LDA run on tetragonal TlHF2(100) (space group I4/mcm), 11.7 Å slab finished: ionization energy = 7.40 eV
SOGGA run on rhombohedral InAu3Sc4(11-20) (space group R-3m), 9.6 Å slab finished: work function = 3.74 eV
PET-OMAD-S (machine-learned potential) run on monoclinic HgCd5S5Se (space group Pm) finished: bulk modulus = 58 GPa
HSE06 run on tetragonal Al5MoTi2 (space group P4/mmm) finished: density of states within about 0.4 eV of the Fermi level = 0.383 states/eV per atom
r2SCAN run on trigonal Co2Rh2Ru (space group P3m1) finished: lattice constant a = 2.651 Å, lattice constant c = 20.86 Å
MACE-MPA-0 (machine-learned potential) run on orthorhombic Zr3MgN (space group Pmmm), Mg_{Zr}^{0} (site 2 of 2), 30-atom simulation cell, with respect to the elemental phases finished: formation energy = 0.80 eV
WC run on SrCaN4 (space group C2) finished: density of states within about 0.4 eV of the Fermi level = 0.453 states/eV per atom
PBEsol run on monoclinic SrTeV2O8 (space group C2/m) finished: median energy of the optical transitions = 5.563 eV